Simulation summary

With TASK on r²SCAN geometries, we obtain for hexagonal ZnO (P63mc) with Ti substituting for 2.78% of the Zn atoms (1.2×10²¹ cm⁻³) (periodic neutral impurities, r2SCAN lattice of the undoped host, spin-orbit coupling neglected) (remark: not checked against measurements; dopant states pin the Fermi level, so the carrier count is an estimate) a shift of the valence band edge on doping (aligned at the host's cores) of -0.010 eV, a spectral weight kept by the valence band edge of 83 %, a share of the valence band edge on Ti of 0.1 %, a spin splitting of the valence band edge (minority minus majority) of 0.000 eV, a shift of the conduction band edge on doping (aligned at the host's cores) of -0.069 eV and a spectral weight kept by the conduction band edge of 98 %.